Calculated properties

A nanosheet of TiZrSeS$_{2}$O$_{3}$ was studied in PBEsol (remark: doubtful: the cell and its end members may not have kept one structure), where its mixing energy relative to isostructural ZrTiSeS$_{5}$ and ZrTiSeO$_{5}$ sheets equals 157.3 meV/atom.